O vacancy near the amorphous ZrO<sub>2</sub>/amorphous Al<sub>2</sub>O<sub>3</sub> interface, layer: amorphous Al<sub>2</sub>O<sub>3</sub>, distance from interface 1: 0.1 Å, bonded atoms: 1 Al + 2 Zr by HISS (remark: one site in one model; the glass itself may hold the carrier; the defect moves or rebonds away from this site; a lower structure may be missing; the same calculation in HSE06 missed its lab check) -> transition level above valence band of amorphous ZrO2 (+2/+1) 5.09 eV